Compound; Symmetry; System; Method; Remark; Result
4H-SiC; P63mc; interstitial C, 4H polytype, charge -1, spin 1/2, about Cs symmetry, nucleus: Si with 4 C at 1.78 to 1.90 Å, 1.78 Å from the atom with the most spin, the lower in isotropic coupling's size of 2 such; hybrid DFT (HSE06); -; "net spin within the atom's Voronoi cell 0.010 electrons; atomic s spin population ρ_s (PAW sphere) -0.003 electrons; PAW-sphere p spin population of the atom -0.008 electrons; d-orbital spin population in the atom's PAW sphere 0.012 electrons"
HfO2; Pca21; N on O's site, charge 0, spin 1/2, on the O site with 3 Hf at a mean 2.10 Å, about C1 symmetry, nucleus: Hf with 6 O at 2.04 to 2.23 Å and 1 N at 2.18 Å, 2.18 Å from the atom with the most spin; DD-PBE0 on HSE06 geometries; the electron may be partly the host's own; net spin within the atom's Voronoi cell -0.005 electrons
diamond cubic Si; Fd3̄m, #227; Mo_{Si}, charge -1, spin 1/2, about D2d symmetry, nucleus: Si with 4 Si at 2.35 to 2.36 Å, 5.94 Å from the atom with the most spin, mean of 4 alike; hybrid DFT (HSE06); -; "net spin within the atom's Voronoi cell 0.002 electrons; PAW-sphere p spin population of the atom 0.001 electrons"
bixbyite In₂O₃; -; Mn_{In}, charge 0, spin 2, on the In site with 6 O at a mean 2.19 Å, about C2 symmetry, nucleus: In with 6 O at 2.10 to 2.23 Å, 3.87 Å from the atom with the most spin, mean of 2 alike; PBEsol on HSE06 geometries; -; net spin within the atom's Voronoi cell 0.006 electrons
beta-Si3N4; P63/m; As on Si's site, charge -2, spin 1/2, about C1 symmetry, nucleus: As with 2 N at 1.88 to 1.91 Å, part of the defect and with the most spin; PBEsol on HSE06 geometries; this charge is never the stable one; net spin within the atom's Voronoi cell 0.516 electrons
rutile TiO₂; P4₂/mnm, #136; Cu_{Ti}, charge -2, spin 1/2, about C2h symmetry, nucleus: Cu with 6 O at 1.97 to 2.10 Å, part of the defect and with the most spin; PBEsol on HSE06 geometries; -; net spin within the atom's Voronoi cell 0.579 electrons
A-type La₂O₃; -; v_{O}, charge -2, spin 1, on the O site with 4 La at a mean 2.39 Å, about C3v symmetry, nucleus: La with 7 O at 2.36 to 2.78 Å, 5.43 Å from the atom with the most spin, mean of 3 alike; r2SCAN on HSE06 geometries; -; net spin within the atom's Voronoi cell 0.031 electrons
low quartz (SiO₂); -; N_{O}–N_{O} pair, charge -1, spin 1/2, about C1 symmetry, nucleus: Si with 2 N at 1.64 to 1.67 Å and 2 O at 1.65 Å, 1.67 Å from the atom with the most spin; DD-PBE0 on HSE06 geometries; HSE06, which gave the structure, may spread the hole too far; net spin within the atom's Voronoi cell -0.024 electrons
diamond-cubic Ge; -; v_{Ge}–v_{Ge} pair, at the measured lattice, charge -3, spin 1/2, about C1 symmetry, nucleus: Ge with 4 Ge at 2.46 to 2.52 Å, 5.63 Å from the atom with the most spin; r2SCAN on HSE06 geometries; "probably depends on the cell's size; sensitive to the k-mesh"; net spin within the atom's Voronoi cell 0.034 electrons
monoclinic ZrO₂; P2₁/c, #14; Sn_{Zr}, charge +1, spin 1/2, about C1 symmetry, nucleus: Sn with 7 O at 2.03 to 2.41 Å, part of the defect, 2.17 Å from the atom with the most spin; DD-PBE0 on HSE06 geometries; -; net spin within the atom's Voronoi cell -0.006 electrons
InGaZnO4; P2/m; Al on Ga's site next to interstitial F, Ga and Zn ordered in rows, charge +2, spin 3/2, about C1 symmetry, nucleus: F with 1 Al at 1.84 Å and 2 Zn at 2.01 to 2.03 Å, part of the defect, 2.28 Å from the atom with the most spin; hybrid DFT (HSE06); -; "net spin within the atom's Voronoi cell 0.026 electrons; PAW-sphere p spin population of the atom 0.026 electrons"
HfZrO4; Pc; Al on Zr's site, polar orthorhombic phase, Hf and Zr in alternate (001) planes, charge +1, spin 1, about C1 symmetry, nucleus: Hf with 7 O at 2.09 to 2.21 Å, 2.17 Å from the atom with the most spin; hybrid DFT (HSE06); a lower, rearranged state exists; "net spin within the atom's Voronoi cell -0.012 electrons; atomic s spin population ρ_s (PAW sphere) -0.001 electrons; PAW-sphere p spin population of the atom -0.001 electrons; d-orbital spin population in the atom's PAW sphere -0.011 electrons"
zinc-blende SiGe; F-43m; P on Ge's site next to a vacancy of Si, an ordered alloy, charge -1, spin 1, about C3v symmetry, nucleus: P with 3 Si at 2.30 Å, part of the defect, 3.72 Å from the atom with the most spin; r2SCAN on HSE06 geometries; the ground state is unsure; net spin within the atom's Voronoi cell 0.014 electrons
wurtzite GaN; P6₃mc, #186; Niᵢ, charge +1, spin 1/2, about Cs symmetry, nucleus: Ga with 4 N at 1.90 to 2.04 Å and 1 Ni at 2.38 Å, 2.38 Å from the atom with the most spin; DD-PBE0 on HSE06 geometries; -; net spin within the atom's Voronoi cell 0.000 electrons
orthorhombic Si₂N₂O; Cmc2₁, #36; v_{Si}, charge +1, spin 1/2, about C1 symmetry, nucleus: Si with 1 O at 1.62 Å and 3 N at 1.71 to 1.74 Å, 3.49 Å from the atom with the most spin; DD-PBE0 on HSE06 geometries; the state is in doubt; net spin within the atom's Voronoi cell 0.001 electrons
HfSiO4; I41/amd; vacancy of Si, charge -1, spin 1/2, about C1 symmetry, nucleus: Hf with 8 O at 1.95 to 2.36 Å, 4.26 Å from the atom with the most spin; DD-PBE0 on HSE06 geometries; -; net spin within the atom's Voronoi cell 0.002 electrons